Calculated properties

| formula | symmetry | system | method | remark | result | lab value |
|---|---|---|---|---|---|---|
| CdMgO3Sn | No. 99 | - | PBE+D3(BJ) | - | mean atomic volume 14.1 A^3/atom | - |
| trimagnesium diantimonide | No. 224 | - | PBEsol | - | calculated density 3.639 g/cm3; nearest-neighbor distance averaged over all atoms 2.862 Å; unit-cell edge length a 6.610 Å; mean bond length between the Sb site and its 6 nearest neighbours 2.862 Å | Mg3Sb2 (hexagonal, P-3m1): density = 4 g/cm³ |
| BaPbSn2F8 | - | sheet, +3% biaxial strain in its plane | GLLB-SC | - | calculated band-gap energy 7.24 eV | - |
| silicon(IV) oxide | No. 182 | -1.5% biaxial strain in the (11-20) plane | PBE+D3 | doubtful: the cell may not be fully relaxed | effective mass of electrons 0.56 m_e | SiO2 (amorphous): electron mass = 0.5 m_e (film, tunnelling effective mass, thermally grown thin oxide, Fowler-Nordheim tunnelling) |
| ordered Hf0.5Zr0.5O2 | No. 115 | +1% biaxial strain in the (001) plane | PBE | - | mean atomic volume 11.6 A^3/atom | - |
| zinc telluride | No. 216 | +1.5% biaxial strain in the (110) plane, other dimensions held | PBEsol | - | E(ε) − E(0) 4.532 meV/atom; average in-plane stress (tensile positive) 1.677 GPa | - |
| Bi2LuAlO6 | P4/mmm | - | r2SCAN | - | mean atomic volume 12.8 A^3/atom | - |
| ordered RbI0.5Br0.5 | No. 123 | on the lattice of Cs2IBr | PBE | - | elastic stiffness c11 20.86 GPa; elastic stiffness c12 -1.13 GPa; elastic stiffness c13 -0.86 GPa; elastic stiffness c33 20.53 GPa; elastic stiffness c44 -2.11 GPa | - |